Calculated properties

| Crystal | Space group | System | Functional | Remark | Result |
|---|---|---|---|---|---|
| diamond-cubic Ge | Fd-3m, No. 227 | complex formed by substitutional C and interstitial F, at the measured lattice, charge +1, Cs symmetry, local vibrational mode: the 2nd highest of 4 | PBEsol | - | ω$_{harm}$ (64-site cell, 1 k-point) 534 cm-1 |
| 4H-SiC(0001), with one OH on each top Si atom | - | band of the Si-O stretch of OH bonded to Si (3 modes per cell) at the reacting site before the step O-H* + SiMe3(NMe2) → O-SiMe3* + HNMe2, 1.0 nm² cell | rev-vdW-DF2 | an idealized termination | harmonic vibrational frequency (intensity-weighted average) 843 cm-1 |
| bare InP(110) | - | band of the C-H stretch of CH3 bonded to N (the lower in wavenumber of 2 such; one mode per cell) at the reacting site after the step SiMe3(NMe2) → SiMe3* + NMe2*, 1.5 nm² cell | PBEsol | the product may have lower forms | harm. freq. 2825 cm-1 |
| GaN(10-10), with one NH2 on each top Ga and one H on each top N | - | band of the wag of NH2 bonded to Ga (one mode per cell) at the reacting site after the step N-H* + SiMe3(NMe2) → N-SiMe3* + HNMe2, 1.0 nm² cell | rev-vdW-DF2 | the product may have lower forms | harm. freq. 716 cm-1 |
| hydroxyl-terminated monoclinic HfO$_2$(-111) with 2.3 terminal and 2.3 bridged OH per nm² | - | band of the bend of OH bonded to two Hf (the 3rd highest in wavenumber of 4 such; one mode per cell) at the reacting site after the step O-H* + SiCl4 → O-SiCl3* + HCl, 1.3 nm² cell | rev-vdW-DF2 | such values missed their lab check in r2SCAN+rVV10; the product may have lower forms; less sure, as it couples to atoms that were held | harm. freq. 837 cm-1 |
| (101) surface of α-cristobalite SiO$_2$ with 4.9 Q³ silanols/nm² | - | band of the symmetric Si-C stretch of CH3 bonded to Si (mixed with the symmetric Si-O stretch of O bonded to two Si; one mode per cell) at the reacting site before the step O-SiMe3* + SiH2Cl2 → O-SiH2Cl* + SiMe3Cl (earlier: SiMe3(NMe2) binds at O-H and loses NMe2 as HNMe2), 1.6 nm² cell | rev-vdW-DF2 | such values missed their lab check in r2SCAN+rVV10; less sure, as it couples to atoms that were held | harm. freq. 579 cm-1 |
| a-InGaZnO$_4$ terminated by OH at an areal density of 6.9 nm⁻² | - | band of the O-H stretch of weakly hydrogen-bonded OH bonded to Ga (one mode per cell) at the reacting site before the step O-H* + WF6 → O-WF5* + HF, 1.2 nm² cell | rev-vdW-DF2 | such values missed their lab check in r2SCAN+rVV10; one small patch, and a learned potential made the glass | harm. freq. 3661 cm-1 |
| bare Ru(0001) surface | - | band of the antisymmetric Ti-Cl stretch of Cl bonded to Ru and Ti (one mode per cell) at the reacting site before the step TiCl2* → TiCl* + Cl* (earlier: TiCl4 dissociates at its bond to Cl, then the fragment gives Cl to the face), 1.0 nm² cell | PBEsol | such values missed their lab check in r2SCAN+rVV10 | harm. freq. 380 cm-1 |
| otherwise H-terminated Si(110) | - | gain peak (mostly the symmetric C-H stretch of CH3 bonded to Si) in the infrared difference spectrum (after less before, reacting groups only, field normal to the surface, 20 cm-1 line width) of the step SiH3CH3(g) → SiH2CH3* + H* (at two bonded surface atoms (bare Ge and bare Ge)), 1.3 nm² cell | r2SCAN+rVV10 | the product may have lower forms | harm. freq. 3015 cm-1 |
| CuAu-I ordered InGaAs2 | P-4m2 | vacancy of In next to interstitial H, In and Ga in alternate (001) planes (the real alloy is mostly random), charge -1, Cs symmetry, local vibrational mode: the 3rd highest of 3, a bend or wag of H across its bond to As | HSE06 at r2SCAN's lattice | - | ω$_{harm}$ (64-site cell, 1 k-point) 519 cm-1 |
| bare Mo(110) | - | band of the antisymmetric deformation of CH3 bonded to Si (2 modes per cell) at the reacting site after the step SiMe3(NMe2) → SiMe3* + NMe2*, 1.1 nm² cell | rev-vdW-DF2 | such values missed their lab check in r2SCAN+rVV10; the product may have lower forms | harmonic vibrational frequency (intensity-weighted average) 1393 cm-1 |
| HfZrO4 | Pc | N on O's site next to Y on Zr's site, polar orthorhombic phase, Hf and Zr in alternate (001) planes, charge +3, at a 3-fold site of O, C1 symmetry, local vibrational mode: the 2nd highest of 2, mainly a stretch of O-N | HSE06 at r2SCAN's lattice | its lab check passed, but had no case like this | harm. freq. 1083 cm-1 |
| bare Ir(111) | - | band of the antisymmetric deformation of CH3 bonded to Si (mixed with the antisymmetric deformation of CH3 bonded to N; umbrella of CH3 bonded to N; 5 modes per cell) at the reacting site after the step SiMe3* → SiMe2* + Me* (earlier: SiMe3(NMe2) dissociates at its bond to NMe2), 1.0 nm² cell | PBEsol | such values missed their lab check in r2SCAN+rVV10; the product may have lower forms | harmonic vibrational frequency (intensity-weighted average) 1345 cm-1 |
| antiferrodistortive SrTiO$_3$ | - | complex formed by the Sr vacancy and interstitial H, charge -1, Cs symmetry, local vibrational mode: the highest of 2, mainly a stretch of O-H | RPBE at r2SCAN's lattice | the perfect host has unstable modes in r2SCAN | harm. freq. 3675 cm-1 |
| β-Si3N4(0001) with 6.0 NH2 and 6.0 NH per nm² | - | band of the scissor of NH2 bonded to Si (one mode per cell) at the reacting site before the step N-H* + B2H6 → N-B2H5* + H2, 1.5 nm² cell | PBEsol | such values missed their lab check in r2SCAN+rVV10 | harm. freq. 1442 cm-1 |
| hydroxyl-terminated α-Al$_2$O$_3$(0001) (15.3 μ-OH/nm²) | - | band of the bend of OH bonded to two Al and Ti (mixed with the bend of OH bonded to two Al; the 4th highest in wavenumber of 4 such; one mode per cell) at the reacting site after the step O-SiMe3* + TiCl4 → O-TiCl3* + SiMe3Cl (earlier: SiMe3(NMe2) binds at O-H and loses NMe2 as HNMe2), 1.4 nm² cell | rev-vdW-DF2 | such values missed their lab check in r2SCAN+rVV10; the product may have lower forms | harm. freq. 854 cm-1 |
| hexagonal La$_2$O$_3$ | - | complex formed by a N substitutional on O and a Si substitutional on La, charge 0, at a 4-fold site of O, C1 but nearly Cs symmetry, local vibrational mode: the highest of 5, mainly a stretch of Si-N | r2SCAN | its lab check passed, but had no case like this | harm. freq. 867 cm-1; wavenumber ν̃ in the harmonic approximation (Si-30 replacing Si-28 on the defect's Si site) 858 cm-1; harmonic vibrational frequency with the defect's ¹⁴N replaced by ¹⁵N 849 cm-1 |
| monoclinic ZrO2 | P21/c | Ca on Zr's site next to N on O's site, charge +1, at a 3-fold site of O, C1 symmetry, local vibrational mode: the only one, mainly a stretch of O-N | r2SCAN | its lab check passed, but had no case like this | harm. freq. 1425 cm-1; harmonic vibrational frequency with the defect's ¹⁴N replaced by ¹⁵N 1399 cm-1; harmonic wavenumber after ¹⁶O → ¹⁸O isotopic substitution of one oxygen atom 1.25 Å from the defect's nitrogen 1388 cm-1 |
| beta-Ga$_2$O$_3$ | C2/m, No. 12 | complex formed by a S substitutional on O and a Zn substitutional on Ga, charge +3, at a 6-fold site of Ga and a 4-fold site of O, C1 but nearly Cs symmetry, local vibrational mode: the 2nd highest of 2, an asymmetric O-S-O stretch | HSE06 at r2SCAN's lattice | its lab check passed, but had no case like this | harm. freq. 943 cm-1 |